Computed values

Calculations on the reaction O-H* + Zr(NMe2)4 → O-Zr(NMe2)3* + HNMe2 (first ligand exchange) on hydroxylated anatase TiO2(001), with 4.7 terminal OH per nm² (1.28 nm² cell) with r2SCAN+rVV10 (remark: not checked against measurements; other bonds change too) yield an E(separated products) − E(separated reactants) of -2.75 eV, a reaction energy to the adsorbed product state, referenced to the separated reactants, before desorption of -3.78 eV and an energy needed to release the adsorbed product into the gas phase of 1.03 eV.

With RPBE//rev-vdW-DF2, we obtain for *CH3OH → *CH3O + *H on Ni2Al3(10-11) (Al-terminated) (remark: not checked against measurements) a reaction energy at infinite separation of the adsorbed species of -1.40 eV.

Calculations on the reaction O-H* + MgCp2 → O-Mg(C5H5)* + CpH (first ligand exchange) on hydroxylated m-HfO2(-111) (2.3 terminal OH, 2.3 bridging OH and 2.3 H2O per nm²) (1.31 nm² cell) with rev-vdW-DF2//r2SCAN+rVV10 (remark: not checked against measurements) yield an E(separated products) − E(separated reactants) of -1.30 eV, a reaction energy to the adsorbed product state, referenced to the separated reactants, before desorption of -1.50 eV and an energy needed to release the adsorbed product into the gas phase of 0.20 eV.

Calculations on the CH3NH* → CH2NH* + H* step on a η2-CuAl(001) slab with Al/Cu termination, Miller indices referred to axes b < c < a with rev-vdW-DF2 (remark: not checked against measurements) yield a reaction energy at infinite separation of the adsorbed species of 0.34 eV.

Calculations on CH3CH2OH* → CH3CHOH* + H* on Ru(0001) precovered with 11.8 F/nm² (1.02 nm² cell) with rev-vdW-DF2 (remark: not checked against measurements; includes a transfer of charge that depends on the cell, and is probably overstated) yield a reaction energy at infinite separation of the adsorbed species of 0.39 eV.

With RPBE//rev-vdW-DF2, we obtain for SiH4* dissociation into SiH3* and H* on the Si-terminated (112) surface of tetragonal MoSi2 with 4.8 preadsorbed Cl atoms per nm² (1.24 nm² cell) (remark: not checked against measurements; the surface itself rearranges; the layer rearranges into a higher form than its reference, and a lower one may exist) a reaction energy at infinite separation of the adsorbed species of 0.11 eV.

With optB88-vdW//rev-vdW-DF2, we obtain for the reaction AlH(CH3)2* → Al(CH3)2* + H* on Al-terminated RuAl(100) precovered with 1.9 chd per nm² (1.61 nm² cell, chd: 1,3-cyclohexadiene) (remark: this method puts whole depositions too far uphill; the program warned about an electronic state) a reaction energy at infinite separation of the adsorbed species of 0.70 eV.

Calculations on the reaction Al(N(CH3)3)* → Al* + N(CH3)3* on Al/Cu-terminated θ-CuAl2(101) with rev-vdW-DF2 (remark: this method puts whole depositions too far uphill) yield a reaction energy at infinite separation of the adsorbed species of 0.11 eV.

Calculations on the reaction MoH2Cp2* + H* → MoHCp2* + H2* on Mo(110) with RPBE//rev-vdW-DF2 (remark: this method puts whole depositions too far uphill; an adsorbate's ring lies on the surface, and has nearly left its metal) yield a reaction energy at infinite separation of the adsorbed species of 0.75 eV.

With r2SCAN+rVV10//rev-vdW-DF2, we obtain for the elementary step Hf(NH)Br* → HfBr* + NH* on HfN(100) with mixed Hf/N termination (remark: this method puts whole depositions too far uphill) a reaction energy at infinite separation of the adsorbed species of 2.30 eV.

Calculations on the reaction Se-Se + H2S → Se-SH + H-Se of one molecule with one Se-Se bond in amorphous GeSe2 (mean over 3 typical bonds) with PBE0-D3(BJ) on r2SCAN+rVV10 geometries (remark: the same calculation in r2SCAN+rVV10 missed its lab check on reaction energies; a learned potential made the glass; many such bonds gave no path) yield a product-state energy with the free molecule plus empty glass as the zero of energy (negative = more stable) of 0.11 eV.

With rev-vdW-DF2, we obtain for the reaction Ti(CH3)2Cp2* + H* → Ti(CH3)Cp2* + CH4* on N/Ti-terminated TiN(100) (remark: this method puts whole depositions too far uphill) a reaction energy at infinite separation of the adsorbed species of -1.48 eV.